First-principles data

Ca2LiNaH2Si2O8 [#1] / GGA-PBE (remark: doubtful: it includes the strain energy of another functional's geometry) / mixing enthalpy with respect to P21 NaCaHSiO4 and P21 LiCaHSiO4: 1.931 meV atom⁻¹